2H-cadmium iodide, sheet, 4 layers by HSEsol → CBM depth below vacuum 3.8 eV
Al5PAs4(100) surface in #119, 6.0 Å film by HSE06 → CBM depth below vacuum 5.0 eV
β-LiAsSe2(010) surface, 5.4 Å film by PBEsol → CBM depth below vacuum 4.4 eV
ZnBeO2(11-20) surface in #156, 7.4 Å film by PW91 → CBM depth below vacuum 3.3 eV